adsorbed MoO$_2$Cl$_2$ on tetragonal MoSi$_2$(112) (Si termination, 5.6 I/nm² preadsorbed), simulation cell of 1.24 nm² in the surface plane / rev-vdW-DF2 (remark: the surface itself rearranges; the layer rearranges into a higher form than its reference, and a lower one may exist; the search may have missed a lower arrangement of the layer) / r$_{max}$(Mo–O), adsorbate-internal bonds 2.21 Å